First-principles data

We ran r²SCAN on Mg2Hf2C3N8 [R-3m] and found that its volume is 11.8 Å³/atom.